CaMgSe2 (space group P4/mmm) by AM05 → calculated band gap 1.40 eV
CaScTaCu₂ (space group No. 119) by DFT-HSE06 (remark: doubtful: it relaxed to a cell whose proportions differ from the given one's by over 8%) → calculated band gap 0.00 eV
magnesium titanate (MgTiO₃) (space group No. 12) by SCAN (remark: doubtful: it includes the strain energy of another functional's geometry) → formation energy -3.25 eV per atom [experiment: MgTiO3 (geikielite, rhombohedral, R-3): formation enthalpy = -1573 kJ/mol, or -3.2601 eV/atom (298 K)]
In4GaP3As2 (space group R3m), +1.5% uniaxial strain along [11-20] by DFT-PBEsol → strain energy 1.419 meV/atom, applied uniaxial stress (σ > 0 for tension) 1.198 GPa